First-principles data

* a-SiO2 with 4.1 OH/nm², etch step (*O)SiF3 + HF(g) + NH3(g) → *OH + NH3(g) + SiF4(g) (HF breaking the last Si-O back bond, with NH3 as the proton's relay; once the site has reacted with 2 HF), initial bond lengths at one Si site: Si–F 1.56, 1.57, 1.57 Å, Si–O 1.60 Å, cell area 1.45 nm²: ωB97M-V//r²SCAN+rVV10 with a CCSD(T) cluster correction (remark: r2SCAN+rVV10 missed its lab check on barriers; one patch of a glass that a learned potential made; one site of one small amorphous model; the surface is metastable, as it has a lower form) activation barrier (from an intermediate) 0.58 eV, transition-state energy (relative to the separated reactants) -0.77 eV, reverse barrier (from an intermediate) 0.56 eV, overall barrier (largest rise from any state to a later one, desorption included) 1.19 eV